Computed values

We ran r2SCAN meta-GGA on delafossite LaCuO2 (R-3m) (+2.4% biaxial strain in the (0001) plane) and found that its lowest optical phonon at the zone centre (negative if imaginary) is 110.2 cm⁻¹.

We ran PET-OMat-S+D3(BJ) (machine-learned potential) on Al2In3P2As3 (R3m, No. 160) (-0.5% biaxial strain in the (0001) plane) and found that its lowest optical phonon at the zone centre (negative if imaginary) is 32.39 cm⁻¹.

We ran PET-OMat-S (machine-learned potential) on Al2CuNi3 (P3m1, No. 156) and found that its lowest optical phonon at the zone centre (negative if imaginary) is 71.56 cm⁻¹.

When SnAuHf4N2 (P-6m2, No. 187) is calculated with PET-OMat-S (machine-learned potential), the lowest optical phonon at the zone centre (negative if imaginary) is 46.08 cm⁻¹.

We ran DFT (PBEsol) on Pb5SrS6 (C2/m, No. 12) and found that its lowest optical phonon at the zone centre (negative if imaginary) is 49.78 cm⁻¹.

When NiCrSe2 (P-31m, No. 162) is calculated with PET-OMat-S (machine-learned potential) (remark: not the ground state), the lowest optical phonon at the zone centre (negative if imaginary) is 60.91 cm⁻¹.

We ran SevenNet-l3i5 (machine-learned potential) on AlSr3O (Pm-3m, No. 221) and found that its lowest optical phonon at the zone centre (negative if imaginary) is 67.72 cm⁻¹.

We ran BEEF-vdW on Sr3InO (Pm-3m) and found that its lowest optical phonon at the zone centre (negative if imaginary) is 83.64 cm⁻¹.

When AgLaO3 (Ama2, No. 40) is calculated with HSE06 hybrid DFT, the lowest optical phonon at the zone centre (negative if imaginary) is 102.7 cm⁻¹.

When Ge4SnSSe4 (R3m, No. 160) is calculated with MACE-MPA-0 (machine-learned potential), the lowest optical phonon at the zone centre (negative if imaginary) is 36.66 cm⁻¹.

We ran DFT (PBEsol) on Zn3Rh2La (P6/mmm, No. 191) and found that its lowest optical phonon at the zone centre (negative if imaginary) is 85.61 cm⁻¹, its resistivity from phonons at 300 K (in the basal plane) is 26.14 μΩ cm, its resistivity from phonons at 300 K (along c) is 14.81 μΩ cm, its electron-phonon coupling constant λ is 0.346 and its electrons' mean free path at 300 K is 6.871 nm.

When ZnNiZr2 (P4/mmm, No. 123) is calculated with r2SCAN meta-GGA, the lowest optical phonon at the zone centre (negative if imaginary) is 71.29 cm⁻¹.

When AlW2C (P6_3/mmc, No. 194) (-2.25% biaxial strain in the (10-10) plane, other dimensions held) is calculated with DFT (PBEsol), the lowest optical phonon at the zone centre (negative if imaginary) is 63.65 cm⁻¹.

When AlCaLa2 (P4/mmm, No. 123) is calculated with MACE-MPA-0 (machine-learned potential), the lowest optical phonon at the zone centre (negative if imaginary) is 63.48 cm⁻¹.

We ran DFT (PBEsol) on ZrHfGe2O8 (I-4m2, No. 119) (+0.8% biaxial strain in the (100) plane) and found that its lowest optical phonon at the zone centre (negative if imaginary) is 112.0 cm⁻¹, its mean lattice thermal conductivity at 300 K is 10.39 W/(m K), its lattice thermal conductivity across the c axis at 300 K is 9.804 W/(m K), its lattice thermal conductivity along the c axis at 300 K is 11.55 W/(m K) and its mean lattice thermal conductivity at 300 K with a single isotope of each element is 10.47 W/(m K).

We ran DFT (PBEsol) on CaSr2As2 (P-3m1) and found that its lowest optical phonon at the zone centre (negative if imaginary) is 88.20 cm⁻¹.

We ran DFT (PBEsol) on InZrHf (I4mm, No. 107) and found that its lowest optical phonon at the zone centre (negative if imaginary) is 90.59 cm⁻¹, its resistivity from phonons at 300 K (in the basal plane) is 31.52 μΩ cm, its resistivity from phonons at 300 K (along c) is 47.87 μΩ cm, its electron-phonon coupling constant λ is 0.703 and its electrons' mean free path at 300 K is 3.346 nm.

When Ca2RbCl5 (Immm, No. 71) (at 4.5 GPa) is calculated with DFT (PBEsol), the lowest optical phonon at the zone centre (negative if imaginary) is 75.78 cm⁻¹, the mean electronic relative permittivity is 3.229 and the long-wavelength refractive index (mean over directions) is 1.797.

We ran SOGGA on AlCa3O (Pm-3m, No. 221) (+1% uniaxial strain along [110]) and found that its lowest optical phonon at the zone centre (negative if imaginary) is 147.6 cm⁻¹.

When SnAu2BaTe4 (I222, No. 23) is calculated with PET-OMat-S (machine-learned potential), the lowest optical phonon at the zone centre (negative if imaginary) is 21.04 cm⁻¹.

When ZnHgS2 (Pmn2_1, No. 31) is calculated with DFT-LDA, the lowest optical phonon at the zone centre (negative if imaginary) is 24.46 cm⁻¹.

When GaNaFr2F6 (Fm-3m, No. 225) is calculated with DFT (PBEsol), the lowest optical phonon at the zone centre (negative if imaginary) is 62.37 cm⁻¹, the mean electronic relative permittivity is 2.506, the long-wavelength refractive index (mean over directions) is 1.583 and the birefringence (extraordinary less ordinary index) is 0.000.

When NiAl4 (R-3m) is calculated with DFT (PBEsol), the lowest optical phonon at the zone centre (negative if imaginary) is 93.20 cm⁻¹.

When NiSnSb (Pmn21) is calculated with DFT (PBEsol), the lowest optical phonon at the zone centre (negative if imaginary) is 80.46 cm⁻¹.

When FeSi2 (P4/mmm) is calculated with rVV10, the lowest optical phonon at the zone centre (negative if imaginary) is 224.7 cm⁻¹.

We ran r2SCAN meta-GGA on Ba2N2F (C2/c, No. 15) (-2% biaxial strain in the (001) plane) and found that its lowest optical phonon at the zone centre (negative if imaginary) is 70.74 cm⁻¹.

We ran DFT (PBEsol) on Mn8CN (Fm-3m) (remark: doubtful) and found that its lowest optical phonon at the zone centre (negative if imaginary) is 82.30 cm⁻¹.

When selenium dioxide (P2_12_12_1, No. 19) is calculated with DFT (PBEsol), the lowest optical phonon at the zone centre (negative if imaginary) is 52.27 cm⁻¹.

We ran DFT (PBEsol) on EuMnCoP2 (I-4m2) and found that its lowest optical phonon at the zone centre (negative if imaginary) is 133.5 cm⁻¹.

We ran BEEF-vdW on hexagonal Sb2Te (P-3m1) (+3% biaxial strain in the (0001) plane) and found that its lowest optical phonon at the zone centre (negative if imaginary) is 20.51 cm⁻¹.

We ran DFT (PBEsol) on Pt2RhSc (P4/mmm, No. 123) (-1% uniaxial strain along [100]) and found that its lowest optical phonon at the zone centre (negative if imaginary) is 122.2 cm⁻¹.

We ran PET-OMat-S (machine-learned potential) on Ga2CuTe4 (P-42m, No. 111) and found that its lowest optical phonon at the zone centre (negative if imaginary) is 53.47 cm⁻¹.